First-principles data

MnGe(BO3)2 in P312, #149 by r2SCAN+U => bulk modulus 168 GPa